DFT results

B₄Te₃SeS₄ in P1
functional: PET-MAD-S 1.6+D3(BJ) (machine-learned potential)
remark: doubtful: the cell and its end members may not have kept one structure
excess enthalpy over a mechanical mixture of P1̄ BSeS and P1̄ BTeS: 1.408 meV/atom

B₂TeSeS₂ in P1̄
functional: LDA
remark: doubtful: it includes the strain energy of another functional's geometry
excess enthalpy over a mechanical mixture of P1̄ BSeS and P1̄ BTeS: 1.484 meV/atom